| crystal | case | functional | remark | length of the new O-Ta bond in the product [Å] |
|---|---|---|---|---|
| amorphous Ta2O5 with 4.7 OH per nm² | reaction C6H6N* + H2O → aniline + OH* at a full inhibitor layer of aniline (bound by aniline + OH* → C6H6N* + H2O; 3.9 per nm²), 1.27 nm² cell | r2SCAN+rVV10 | one patch of a glass that a learned potential made; the slab has a lower form | 1.88 |